Computed values

SnGe5Pb2 [Pmm2] (-0.75% uniaxial strain along [001]) was studied in MACE-MPA-0 (machine-learned potential), where its energy difference ΔE with respect to the unstrained lattice equals 0.139 meV/atom and its axial stress under uniaxial loading (tensile positive) equals -0.201 GPa.

Within r²SCAN, CoIr3 [Pm-3m] (+2.4% biaxial strain in the (001) plane) is found to have a mass per unit volume of 19.21 g cm⁻³, an average nearest-neighbor distance ⟨dNN⟩ of 2.669 Å, a shortest Ir–X distance (X in the first shell) of 2.669 Å, a maximum first-shell Ir–neighbour separation r_max of 2.728 Å and an out-of-plane strain ε⊥ for the (001) orientation of -2.030 %.

Zn4Cd6SeSTe8 [P1] (-0.5% biaxial strain in the (001) plane) was studied in Stillinger-Weber (force field), where its energy difference ΔE with respect to the unstrained lattice equals 0.384 meV/atom and its average in-plane normal stress (+ tensile, − compressive) equals -0.418 GPa.

Br2CsH [I4/mcm] was studied in GGA-PBEsol, where its total (electronic + ionic) dielectric constant equals 7.0.

ZrFePt4 [F-43m] was studied in SevenNet-0 (machine-learned potential), where its lowest q = 0 optical phonon frequency ν_opt (minus sign if imaginary) equals -107.1 1/cm.

Within r2SCAN+rVV10+SOC, GaMo6Sn [P4/mmm] is found to have an E_form of 0.16 eV per atom.

Within HSE, Cu2ZnSiTe3S [Pc] (on the lattice of Cu2CdSiTe3S) is found to have a calculated min. direct gap of 1.145 eV.

CuPdSrZn [R3m] was studied in GGA-PBEsol, where its stiffness matrix element C13 equals 23.44 GPa, its stiffness matrix element C33 equals 82.44 GPa, its stiffness matrix element C44 equals 15.05 GPa, its Poisson's ratio (Voigt–Reuss–Hill average) equals 0.304, its polycrystalline longitudinal elastic wave velocity vl equals 3.778 km s⁻¹ and its shear sound speed (polycrystalline) equals 2.006 km s⁻¹.